{"compound": "BeCd3Te4", "space_group": "No. 121", "system": "(0 0 1) slab, half a plane of Cd termination above 2 Te, from the bulk band edges", "method": "r2SCAN+rVV10", "conduction band minimum below the vacuum level [eV]": 3.52}
{"compound": "MnCuSbO6", "space_group": "No. 102", "system": "(1 0 0) slab, 3 O termination above CuMnSb, pattern: 2 of 2 that end so, from the bulk band edges", "method": "HSE06 hybrid DFT", "conduction band minimum below the vacuum level [eV]": 7.01}
{"compound": "beta-Ca3N2", "system": "(0001) slab, N termination above 3 Ca, from the bulk band edges", "method": "HSE06 hybrid DFT", "conduction band minimum below the vacuum level [eV]": 0.85}
{"compound": "gamma-MnSe", "system": "(10-10) slab, MnSe termination above MnSe, from the bulk band edges", "method": "HSE06 hybrid DFT", "conduction band minimum below the vacuum level [eV]": 3.54}
{"compound": "ZnBa2O3", "space_group": "No. 15", "system": "(1 0 -1) slab, BaZn termination above BaO2, from the bulk band edges", "method": "HSE06 hybrid DFT", "conduction band minimum below the vacuum level [eV]": -0.21}
{"compound": "FePS", "space_group": "No. 14", "system": "(0 1 0) slab, PS termination above 2 Fe, from the bulk band edges", "method": "r2SCAN meta-GGA", "conduction band minimum below the vacuum level [eV]": 4.81}
{"compound": "NiCa2N2", "space_group": "No. 139", "system": "(0 0 1) slab, Ca termination above N, from the bulk band edges", "method": "r2SCAN meta-GGA", "conduction band minimum below the vacuum level [eV]": 1.82}
{"compound": "Zn3BeS4", "space_group": "P-43m", "system": "(310) surface, ending in Zn (out of ZnBe) over S (out of Zn2S2), ZnBe, S, ZnS2 (out of Zn2S2) and S, from the bulk band edges", "method": "r2SCAN meta-GGA", "conduction band minimum below the vacuum level [eV]": 2.42}